First-principles data

BaPtGa2 [R-3m] by r2SCAN meta-GGA -> E_form -0.75 eV atom⁻¹